First-principles data

Nb2PdAl (No. 123) by DFT-r2SCAN -> wavelength (dip in reflectance) 510 nm, reflectance (dip in reflectance) 53 %
Ba2Fe2O5 (C2/c) by r²SCAN+U -> elastic constant (C44) 37.2 GPa, elastic constant (C55) 42.3 GPa, elastic constant (C66) 36.2 GPa, elastic constant (C15) -18.5 GPa, elastic constant (C25) -0.6 GPa, elastic constant (C35) -0.6 GPa